Task: estimate the TPSS result for NbTi2N3 (Immm).
Answer: computed bandgap energy 0.0 eV

Q: What does r²SCAN give for Ti2ZrBa3O9 (Pmm2) (uniaxially strained by +1% along [001])?
A: The volume per atom is 14 Å³ per atom.

Q: What does GGA-PBE give for TiNbPb2O6 (P4/mmm) (remark: without LO-TO splitting)?
A: The highest optical phonon frequency at Γ is 588 1/cm.

Task: estimate the CHGNet 0.3.0 (machine-learned potential) result for cubic diamond (C) (+1% equibiaxial strain in (001)).
Answer: lowest zone-centre optic mode frequency (negative when imaginary) 1006 1/cm

Q: What does MACE-MPA-0 (machine-learned potential) give for NbTaK2O6 (P-31c)?
A: The formation energy is -2.7 eV/atom.

Q: What does r²SCAN give for a two-dimensional crystal of H2MnO2 (in-plane εxx = εyy = -1%)?
A: The maximum site-projected spin moment is 4.563 μB, the ΔE vs. the undeformed cell is 1.277 meV atom⁻¹ and the mean in-plane 2D stress (positive = tensile) is -0.822 N/m.

Q: What does GGA-PBEsol give for stannite-type SnCdCu2Se4 (-2.4% (001) biaxial strain, out-of-plane dimension fixed)?
A: The ΔE vs. the undeformed cell is 12.43 meV atom⁻¹ and the direction-averaged in-plane stress σip (positive for tension) is -3.655 GPa.

Q: What does r²SCAN give for a two-dimensional crystal of TiWSe3Te?
A: The DOS near EF (about ±0.2 eV) is 0.435 states/eV per atom.